Computed values

## hydroxylated α-Al2O3(0001) surface with 15.3 bridging OH groups per nm², band of the antisymmetric C-H stretch of CH3 bonded to C (4 modes per cell) at the reacting site after the step O-H* + Hf(MeCp)2Me(OMe) → O-Hf(MeCp)2(OMe)* + CH4, cell area 1.4 nm²
r2SCAN+rVV10 results
remark: the product may have lower forms
mean bond distance of the stretching bonds: 1.094 angstrom
Cartesian interatomic force constant along the bond: 29.3 eV/Å²

## gas-phase reaction Cu(acac)(py) → Cu(acac) + pyridine, acac: acetylacetonato, py: pyridine
a collision-limit estimate on ωB97M(2)//PBE0-D3(BJ) results
remark: not checked against measurements
log10 of the upper-bound first-order rate constant (s⁻¹) in the high-pressure limit at 200 °C: 2.5
log10 of the upper-bound first-order rate constant (s⁻¹) in the high-pressure limit at 300 °C: 5.3
log10 of the upper-bound first-order rate constant (s⁻¹) in the high-pressure limit at 400 °C: 7.2

## free-standing HfO2 slab (parent phase: monoclinic P21/c, orientation: (-111), cation layers: 6), bare, doped with 1 N for O and 1 F for O per 44 Å² cell, dopants in the outermost cation layer
one-shot HSE06 on r2SCAN+rVV10 orbitals and geometries results
remark: the same calculation in r2SCAN+rVV10 missed its lab check
segregation energy E_seg relative to the slab center (negative = favorable): -0.809 eV per N

## surface step NH3* + O* → NH2* + OH* on the Co/Si-terminated (100) face of CoSi
harmonic transition-state theory on optB88-vdW//rev-vdW-DF2 results
remark: the same calculation in rev-vdW-DF2 missed its lab check on barriers
log10 of the reverse rate constant in s⁻¹ at 300 °C, per site at unit coverages: 5.6

## gaseous Zn(C2H5)(hfac), 10 Pa in 100 Pa of N2, hfac: hexafluoroacetylacetonate
unimolecular rate theory on r2SCAN-D4//PBE0-D3(BJ) results
remark: the same calculation in ωB97M-V missed its lab check on main-group rates
log10(total rate constant/s⁻¹) for single-step unimolecular thermal decomposition at 100 °C: -13.4
log10(total rate constant/s⁻¹) for single-step unimolecular thermal decomposition at 200 °C: -7.9
log10(total rate constant/s⁻¹) for single-step unimolecular thermal decomposition at 300 °C: -4.0
log10(total rate constant/s⁻¹) for single-step unimolecular thermal decomposition at 400 °C: -0.7
temperature at which the overall one-step unimolecular dissociation rate reaches 0.01 s⁻¹: 360 °C

## Si0.5Ge0.5(100)-(2×1) with Cl-capped dimers (one Cl per dimer atom) and adsorbed N2H4, molecular adsorption, coverage 0.82 nm⁻²
r2SCAN+rVV10 results
remark: not checked against measurements; one random arrangement of the alloy
ΔE_ads (negative means binding): -0.73 eV

## 2H-MoSe2, N in an interstitial position
r2SCAN+rVV10 results
remark: the spin is unsure; a lower state may be missing
unpaired electron count at charge +1: 0.0
unpaired electron count at charge 0: 1
unpaired electron count at charge -1: 0.0
μ_N in the PAW sphere at defect charge state q = 0: 0.03 μB

## coincidence interface of Si-terminated CoSi2(111) with Si-terminated 3C-SiC(111), domain-matched at 9:13 surface unit cells, 13.9° twist, SiC carrying strains of 1.5% and 1.5%
r²SCAN results
remark: not checked against measurements; an idealized interface
work of cleaving inside the CoSi2, leaving its interfacial layer attached: 3.09 J/m²

## clean Si(001)-2×1, band of the bend of SiH bonded to C and two Si (mixed with the skeletal bend at C bonded to four Si; C-Si stretch of SiH2 bonded to C and Si; the highest in wavenumber of 3 such; one mode per cell) at the reacting site after the step Si2H6(g) → Si2H5* + H* (at the two atoms of one dimer (bare Si and bare C)), 2.4 nm² cell
r2SCAN+rVV10 results
remark: the product may have lower forms
vibrational frequency in the harmonic approximation: 826 cm^-1

## Ti(NH2)F* → Ti(NH2)* + F* on N/Ti-terminated TiN(100)
optB88-vdW//rev-vdW-DF2 results
remark: this method puts whole depositions too far uphill
ΔE of reaction with adsorbates at infinite separation: 1.58 eV

## amorphous Si3N4 with 4.3 NH2 and 4.3 NH per nm², reaction [C5H7O2]* + Mo(NtBu)2(NMe2)2 → NMe2* + [C5H7O2]Mo(NtBu)2(NMe2) (Mo(NtBu)2(NMe2)2 = bis(tert-butylimido)bis(dimethylamido)molybdenum) at a full inhibitor layer of acetylacetone (enol) (bound by Hacac + NH2* → C5H7O2* + NH3; 3.4 per nm²), less one molecule per cell,, 1.16 nm² cell, gas at 10 Pa
transition-state theory on HSE06-D3(BJ)//r2SCAN+rVV10 results
remark: not checked against measurements; crowded by its periodic images; from a constrained structure, not a true saddle; its edge-sharing tetrahedra may be unusually reactive; one patch of a glass that a learned potential made; the slab has a lower form; with estimated vibrations
log10 of the forward rate constant from the adsorbed state (s⁻¹) at 250 °C: -35.4

## dissociation of adsorbed CoH into adsorbed Co and H on Si-terminated CoSi2(111)
rev-vdW-DF2 results
transition-state Co–H bond length for the bond being broken: 2.29 angstrom
magnitude of the imaginary vibrational wavenumber at the saddle point, slab kept rigid: 574 cm^-1
Q_ads^TS (Bader, net): -0.42 e
zero-point energy correction to the forward activation energy: -0.03 eV

## ion-pair production in the gas phase (e + Se(SH)2 → Se(SH)⁺ + SH⁻ + e)
CCSD(T)//ωB97X-D3(BJ) results
remark: not checked against measurements; a ground state's spin is unsure
thermochemical threshold Eth(0 K): 8.98 eV

## AlN (wurtzite), Lu content 8.33% of cation sites, σ = 0, single SQS configuration, Al44Lu4N48
HSE results
remark: the same calculation in r2SCAN+rVV10 missed its lab check
basal-plane high-frequency permittivity ε∞,11, 3 ∥ c: 4.31
ion-clamped dielectric constant parallel to c: 4.49

## amorphous 10:1:1 indium-gallium-zinc oxide, In atom (bonded to 6 O; 2.65 Å from the defect) at interstitial H (charge -1; as a hydroxyl; nearest metals In at 2.4 Å, In at 2.5 Å, In at 2.6 Å, In at 2.9 Å and In at 3.1 Å)
HSE06 on r2SCAN geometries results
remark: such values missed their lab check, which had only other elements; a learned potential made the glass; it may ionize in a larger cell; metals trap two of the electrons, and in HSE06 such forms are almost never as stable as charge +1
nuclear quadrupole interaction constant C_Q(¹¹⁵In): 185 MHz

## C substituting for Si at the (011) twin boundary in C54 TiSi2, 0.88 solute atoms per nm², with a the shortest axis and c the longest
r²SCAN results
nearest-neighbor C-Si distance (shortest): 1.92 angstrom
nearest-neighbor C-Ti distance (shortest): 2.40 angstrom
Bader partial charge on the C solute: -1.86 e
Δδn (normal expansion, relative to clean GB): -0.05 angstrom

## Rh(CH2CHCH2)(CO)2_ads on rhodium (211)
detailed balance with unit sticking on r2SCAN+rVV10//rev-vdW-DF2 results
remark: the same calculation in rev-vdW-DF2 missed its lab check on binding energies; the slab's lower magnetic state isn't used
log10 k_des(200 °C) in s⁻¹: -33.7
log10 k_des(300 °C) in s⁻¹: -24.6
log10 k_des(400 °C) in s⁻¹: -18.3

## alpha-quartz SiO2, P at the Si position neighboring P at the Si position, charge +1, spin 1/2, about C1 symmetry, nucleus: P with 4 O at 1.50 to 1.55 Å, part of the defect, 3.19 Å from the atom with the most spin
HSE results
remark: this charge is never the stable one; the isotropic part lacks core polarization
³¹P A-tensor principal component of least magnitude: 26.2 MHz
³¹P principal hyperfine coupling constant (intermediate in magnitude): 27.2 MHz
largest-magnitude principal value of the ³¹P hyperfine tensor: 50.1 MHz

## 4H-SiC, Fe at the Si position, 4H polytype, charge -1, spin 5/2, on the hexagonal site of Si, about C3v symmetry, nucleus: Si with 4 C at 1.84 to 1.90 Å, 3.08 Å from the atom with the most spin, mean of 6 alike
HSE results
site spin magnetisation (Voronoi-cell integration): 0.021 electrons
spin-up minus spin-down s occupation in the atom's PAW sphere: 0.002 electrons
net p-electron spin within the atom's projector augmented-wave sphere: 0.004 electrons
d contribution to the site's PAW-sphere spin magnetisation: 0.006 electrons

## polar o-phase (Pca21) ZrO2 (001) film with 6 layers of metal ions and vacuum on both sides, 1×2 slab, polar c axis, OH⁻ and H⁺ adsorbed on the positive and negative faces respectively (2 each), 2 Al-for-Zr substitution and 1 O vacancy, counts per 53 Å² cell, dopants mid-slab
r2SCAN+rVV10 results
remark: not checked against measurements; the doped film is only metastable; sensitive to the arrangement of H; its sign can depend on which middle layer the dopants took
E_vac offset change vs. undoped film (P+ face minus P− face): 0.27 eV

## gaseous InH3(NCMe)⁺, doublet, in loosely held pieces, cation of: (acetonitrile)trihydridoindium
ωB97X-D3(BJ) results
zero-point energy: 1.669 eV

## amorphous 2:1:1 indium-gallium-zinc oxide, H atom (neighbours Ga at 1.64 Å (which has 3 O), In at 2.08 Å (5 O), Zn at 2.25 Å (4 O); nearest O at 2.58 and 2.63 Å) at an O vacancy holding one H (charge +1; as H on metal; the missing O was bonded to 1 In, 1 Ga and 1 Zn; nearest metals Ga at 1.7 Å, Zn at 2.1 Å, In at 2.1 Å, In at 3.6 Å and In at 3.8 Å)
LAK on r2SCAN geometries results
remark: such values missed their lab check, which had only other elements; a learned potential made the glass
electric quadrupole coupling constant C_Q of the ²H nucleus: 0.073 MHz
quadrupolar asymmetry: 0.27

## the reaction Al(N(CH3)2)3Br* → Al(N(CH3)2)3* + Br* on Al-terminated Al3Ti(110)
r2SCAN+rVV10//rev-vdW-DF2 results
remark: the same calculation in rev-vdW-DF2 missed its lab check
activation energy from the adsorbed reactant: 0.81 eV

## gas-phase dissociative ionization e⁻ + SnMe3(acac) → SnMe3⁺ + acac + 2 e⁻, acac: acetylacetonato
ωB97M-V//ωB97X-D3(BJ) results
remark: not checked against measurements
thermochemical threshold Eth(0 K): 9.58 eV

## bond scission in adsorbed N2H4 to give 2 NH2* on Ru(10-11)
rev-vdW-DF2 results
remark: this method missed its lab check
activation energy from the adsorbed reactant: 0.37 eV
ETS relative to the gas-phase reactant: -1.47 eV

## isolated Li⁰–Cd⁰ atom pair, lowest-lying state found, measured from the free-atom dissociation limit
scalar-relativistic MP2 results
remark: not checked against measurements
interatomic potential energy U(r) at r = 0.35 Å: 849.0 eV
interatomic potential energy U(r) at r = 0.4 Å: 597.6 eV
interatomic potential energy U(r) at r = 0.45 Å: 432.9 eV
interatomic potential energy U(r) at r = 0.5 Å: 322.5 eV
interatomic potential energy U(r) at r = 0.6 Å: 191.7 eV
interatomic potential energy U(r) at r = 0.7 Å: 120.3 eV

## perovskite SrTiO3, (001) film clamped to the lattice of SrIrO3, space group Ima2, pseudocubic axes a ≤ b
r2SCAN+rVV10 results
remark: not checked against measurements; omits the quantum motion that keeps real SrTiO3 non-polar
mean Ti polar displacement ⟨ua⟩: 0.079 angstrom
mean Ti polar displacement along the b axis: 0.079 angstrom
average polar displacement of Ti along c: 0.000 angstrom

## Al at the Σ5 (210)[001] symmetric tilt grain boundary in fcc Cu, substituting for Cu, 7.0 solute atoms per nm²
r2SCAN + Landauer transport results
remark: this method missed its lab check on pure metals' clean boundaries; may not be converged
RA_doped − RA_clean: 0.064 fΩ m²
RA product: 0.205 fΩ m²
mean electron reflection probability: 19.2 %
G/A (Landauer): 0.9348 ×10¹⁵ S/m²

## reaction between surface-bound ZnCl and H that leaves Zn and HCl adsorbed on the (110) plane of tungsten
RPBE//rev-vdW-DF2 results
remark: this method puts whole depositions too far uphill
ΔE of reaction with adsorbates at infinite separation: 1.75 eV

## a-InGaZnO4 (cooling rate 270 K/ps), Ga atom (bonded to 4 O; 3.78 Å from the defect) at an O vacancy holding one H (charge +1; as H on metal; the missing O was bonded to 2 In, 1 Ga and 1 Zn; nearest metals Ga at 1.8 Å, In at 2.2 Å, In at 2.3 Å, Zn at 2.4 Å and In at 3.6 Å)
r²SCAN results
remark: such values missed their lab check; a learned potential made the glass
NQCC C_Q for Ga-71: 12.3 MHz
quadrupolar asymmetry: 0.81

## OH⁻ attack on a SiH2(GeH3)-GeH3 cluster representing SiGe with Si–Ge bond rupture in aqueous medium, microsolvated by 3 extra waters, 1 mol/L etchant, associative route
ωB97M-V/C-PCM//B3LYP-D4 results
remark: this method missed its lab check
Gibbs free energy of association of the separated reactants into the reactant complex at 25 °C: 40.2 kJ mol⁻¹
Gibbs energy of activation Δ‡G for TS1 measured from the isolated reactants (formation of the Si-O bond, 25 °C): 44.1 kJ mol⁻¹
Gibbs free energy of the first intermediate (adduct) relative to the separated reactants at 25 °C: 13.6 kJ mol⁻¹
Gibbs free energy of the second intermediate (bond cleaved, new group on the central atom) relative to the separated reactants at 25 °C: 5.3 kJ mol⁻¹
free energy of the third activated complex (H transfer) relative to the sum of the individual reactant free energies at 25 °C: 14.9 kJ mol⁻¹
ΔGPC relative to isolated reactants (T = 25 °C): -57.4 kJ mol⁻¹

## the gas-phase reaction AlMe2(StBu) → AlMe2(SH) + Me2C=CH2
r2SCAN-D4//PBE0-D3(BJ) results
remark: not checked against measurements
ΔH(298 K) of reaction: 63.4 kJ mol⁻¹